iPrOH adsorbed on Si(100)-(2×1), with one OH and one H on each dimer, and every OH on the same side of the row, associative (non-dissociative) adsorption at 0.85 nm⁻²; r²SCAN+rVV10; total Bader charge summed over the adsorbate atoms, net of nuclear charge: 0.02 e; VL shift upon adsorption: 0.05 eV
RhCl(CO)2 adsorbed on Rh(111) precovered with 11.9 H per nm², 1.01 nm² cell; rev-vdW-DF2; q_Bader(ads): -0.27 e; ΔWF on adsorption: 0.19 eV; highest harmonic wavenumber of the adsorbate: 2014 cm-1